{"formula": "Au3Pt2Ce", "sg": "P6/mmm", "xc": "DFT-r2SCAN", "remark": "the magnetic order is undecided", "net magnetization [μB per atom]": 0.0}
{"formula": "Ga2Sr3O6", "sg": "R-3", "xc": "DFT-HSE06", "net magnetization [μB per atom]": 0.0}
{"formula": "In3AgAs2Se2", "sg": "P-4m2", "xc": "r²SCAN+rVV10", "net magnetization [μB per atom]": 0.0}
{"formula": "HgRu47Co16", "sg": "Cm", "xc": "DFT-r2SCAN", "net magnetization [μB per atom]": 0.0}